Simulation summary

| crystal | space group | functional | result |
|---|---|---|---|
| Sr2ZnAs2 | P-6m2 | r2SCAN+rVV10 | bulk modulus 43 GPa |
| ordered BiSeI0.5Br0.5 | P3m1 | r2SCAN+SOC | hole-band spin splitting 110 meV; spin-orbit-induced spin splitting in the conduction band 260 meV; CB spin-splitting coefficient α 2.1 eV Å |
| Sc4RuIr3 | I4/mmm | r²SCAN | V_zz(Sc) 0.28 ×10²¹ V/m²; (V_xx − V_yy)/V_zz at the Sc site 0.84; absolute value of eQV_zz/h at the scandium nucleus 1.49 MHz; highest nuclear quadrupole resonance frequency of scandium 0.294 MHz; V_zz(Ru) 0.65 ×10²¹ V/m²; (V_xx − V_yy)/V_zz at the Ru site 0.00 |
| Ba2Np3Se8 | C2/m | r2SCAN+rVV10 | energy above the hull (EAH) 78 meV atom⁻¹; atomisation energy per atom 4.95 eV/atom; theoretical density 6.03 g cm⁻³; ΔE_f with SOC -1.803 eV/atom |
| Ba2Zn4InGe3 | P-4m2 | r²SCAN | imaginary dielectric function ε_2 (interband only) at 0.5 eV 36; imaginary dielectric function ε_2 (interband only) at 0.75 eV 25; imaginary dielectric function ε_2 (interband only) at 1 eV 19; imaginary dielectric function ε_2 (interband only) at 1.25 eV 14; imaginary dielectric function ε_2 (interband only) at 1.5 eV 15; imaginary dielectric function ε_2 (interband only) at 2 eV 19 |
| monoclinic Li2TiO3 | - | r²SCAN | mean atoms-in-molecules (AIM) basin volume for Li 2.9 Å3; mean atoms-in-molecules (AIM) basin volume for Ti 6.7 Å3; mean atoms-in-molecules (AIM) basin volume for O 13.4 Å3 |
| Bi4O5Br2 | P2_1 | r²SCAN | second-order elastic constant C44 21.2 GPa; second-order elastic constant C55 22.1 GPa; second-order elastic constant C66 17.9 GPa; second-order elastic constant C15 9.0 GPa; second-order elastic constant C25 -0.6 GPa; second-order elastic constant C35 12.0 GPa |
| CeMgNi4 | F-43m | r²SCAN | formation energy from the elements -0.33 eV/atom |
| ordered Rb1.5Li0.5MnBr4 | P-3m1 | r2SCAN+U+rVV10 shifted to the HSE06 gap | photon energy hν at the 1 per micron onset of direct absorption 4.93 eV; calculated offset of the absorption onset above the band gap 0.19 eV; photon energy hν at the 10 per micron onset of direct absorption 5.44 eV; absorption coefficient at 589 nm from direct transitions 0.00 per μm; ideal PCE at 0.5 μm absorber thickness (direct transitions only) 0.0 % |
| SrCu2ZnAl | Imm2 | r²SCAN | intensity reflection coefficient at 450 nm 62 %; intensity reflection coefficient at 550 nm 75 %; intensity reflection coefficient at 633 nm 76 %; intensity reflection coefficient at 650 nm 76 % |
| RbMg2Cd2Sb3 | P-4m2 | r2SCAN+rVV10 | effective mass of electrons in the (001) plane 0.18 mₑ; electron mass parallel to the c-axis 7.1 mₑ |
| LiTlGa2Cl8 | R-3 | r2SCAN+SOC | hole-band spin splitting 0.00 meV; valence-band spin-splitting coefficient α 0.00 eV Å; spin-orbit-induced spin splitting in the conduction band 0.00 meV; CB spin-splitting coefficient α 0.00 eV Å |
| full-Heusler LuPd2Sn | - | r²SCAN | ε′(633 nm) -7.8; dielectric loss factor ε″ at 633 nm wavelength 17 |
| Cs4Ni3O6 | P-1 | r2SCAN+U | formation energy from the elements -1.28 eV/atom |
| Mn2VS4 | P-1 | r²SCAN | second-order elastic constant C24 4.7 GPa; second-order elastic constant C25 3.1 GPa; second-order elastic constant C26 -7.4 GPa; second-order elastic constant C34 -5.8 GPa; second-order elastic constant C35 12.5 GPa; second-order elastic constant C36 -4.4 GPa |
| K4U3O8(AsO4)2 | P2_1/c | r²SCAN | avg. Bader charge (K) 0.89 e; avg. Bader charge (U) 3.06 e; avg. Bader charge (As) 2.81 e; avg. Bader charge (O) -1.15 e |